{"formula": "manganese bismuth (MnBi)", "sg": "P6₃/mmc", "case": "(10-10) surface plane, 3.7 Å thick", "xc": "DFT-PBEsol", "magnetization M [μ_B/atom]": 1.82}
{"formula": "C49 titanium disilicide", "sg": "Cmcm", "case": "(001) surface plane, 3.6 Å thick", "xc": "DFT-PBEsol", "near-Fermi-level density of states (DOS, window half-width ≈ 0.2 eV) [states/eV per atom]": 0.670}
{"formula": "W₃S₄Se₂", "sg": "Cm", "case": "free-standing 2D crystal, N = 2 layers", "xc": "hybrid DFT (HSE06)", "remark": "doubtful", "valence band maximum below the vacuum level [eV]": 5.98}
{"formula": "nickel iridium silicide NiIrSi₂", "sg": "Pmn2₁", "xc": "r2SCAN+rVV10", "remark": "doubtful: it includes the strain energy of another functional's geometry", "E_f [eV atom⁻¹]": -0.65}
{"formula": "BaAsBr", "sg": "Cc", "case": "(010) surface plane, 9.8 Å thick", "xc": "DFT (LDA)", "remark": "doubtful: the cells may differ in a second way, such as a distortion that only some of them made, so their differences needn't come from the stated change", "calculated E_g [eV]": 0.25}
{"formula": "lutetia (Lu₂O₃)", "sg": "P-3m1", "case": "(0001) surface plane, 11.3 Å thick", "xc": "DFT (r2SCAN)", "CBM depth below vacuum [eV]": 2.25, "measured": "Lu2O3 (Ia-3): electron affinity 2 eV"}
{"formula": "vanadium iron boride VFeB₂", "sg": "Amm2", "xc": "SevenNet-0 (machine-learned potential)", "remark": "doubtful: it relaxed to a cell whose proportions differ from the given one's by over 8%", "E_f [eV atom⁻¹]": -0.64}
{"formula": "karrooite (MgTi2O5)", "sg": "Cmcm", "case": "(010) surface, 9.8 Å film", "xc": "hybrid DFT (HSE06)", "calculated E_g [eV]": 4.19, "measured": "bulk MgTi2O5 (Cmcm): band gap 3.6 eV (298 K)"}
{"formula": "hafnium zirconium nitride HfZr₇N₈", "sg": "C2/m", "xc": "DFT-PBEsol", "E_f [eV atom⁻¹]": -1.97}
{"formula": "zirconium titanium silicide ZrTiSi₂", "sg": "Pmc2₁", "case": "(010) surface plane, 10.3 Å thick", "xc": "DFT (r2SCAN)", "E_vac − E_F [eV]": 3.76}
{"formula": "CrB-type vanadium monoboride", "case": "(001) surface plane, 8.9 Å thick", "xc": "DFT-PBE", "specific surface energy [J/m^2]": 3.90}
{"formula": "ScInO3", "sg": "R3c", "xc": "hybrid DFT (HSE06)", "calculated E_g [eV]": 4.17}